DFT results

4H-SiC, pair made of Mg on the Si site and P on the Si site (Mg_Si–P_Si), 4H polytype, charge +1, spin 1, on the quasi-cubic site of Si and the quasi-cubic site of Si, about C1 symmetry, nucleus: C with 3 Si at 1.83 to 1.84 Å and 1 Mg at 2.10 Å, 3.42 Å from the atom with the most spin by PBEsol on HSE06 geometries -> isotropic HFCC for ¹³C 7.72 MHz, axial component b of the carbon-13 hyperfine tensor (A∥ = a + 2b) 7.71 MHz, Voronoi spin population of the atom 0.174 electrons
diamond (C), pair made of a substitutional Mg atom and a substitutional S atom (Mg_C–S_C), charge -1, spin 1/2, about Cs symmetry, nucleus: C with 3 C at 1.47 to 1.52 Å and 1 Mg at 1.80 Å, 2.61 Å from the atom with the most spin by HSE (remark: this charge is never the stable one; probably depends on the cell's size) -> isotropic HFCC for ¹³C 25.0 MHz, axial component b of the carbon-13 hyperfine tensor (A∥ = a + 2b) 2.25 MHz, Voronoi spin population of the atom 0.028 electrons, site-projected net spin of s character (PAW sphere) 0.003 electrons, integrated p spin density inside the atomic PAW sphere 0.010 electrons